GGA-PBEsol gives AlIn2Ga3As2Sb4 (C222) (remark: doubtful: the cell and its end members may not have kept one structure) an energy of mixing from In3Ga3As2Sb4 and Al3Ga3As2Sb4 in the C222 structure of 8.877 meV/atom.